| Formula | Space group | Case | Method | Remark | Surface energy γ [J/m2] |
|---|---|---|---|---|---|
| chalcopyrite-type silver iron disulfide | - | (100) face | DFT (r2SCAN) | may be polar | 0.73 |
| Ga<sub>2</sub>GeSe | P-4m2 | (001) face | r²SCAN+rVV10 | - | 0.92 |